Computed values

MS1 gives Ta2V3W (R-3m) a calculated VBM–CBM gap of 0.00 eV.
PBEsol+DMFT predicts that MoFeIr2 (Pmmm) (remark: not the ground state) has a calculated VBM–CBM gap of 0.00 eV.
M05 gives yttrium oxide bromide (P4/nmm) a calculated VBM–CBM gap of 6.98 eV.
HSE12s gives a sheet of Sn4Se3Te (+2.25% biaxial strain in its plane) a calculated VBM–CBM gap of 1.59 eV.
PBEsol gives KHBr2 (I4/mcm) (shear strain of +4.5% between the [001] and [100] directions) a calculated VBM–CBM gap of 4.40 eV.
HSE06+D3 gives TeAsI (C2/m) a calculated VBM–CBM gap of 0.92 eV.
mTASK predicts that C2H2BClF3N (P-1) has a calculated VBM–CBM gap of 6.34 eV.
rev-vdW-DF2 predicts that hydrogen chloride (I4mm) (at p = 1.5 GPa) has a calculated VBM–CBM gap of 4.84 eV.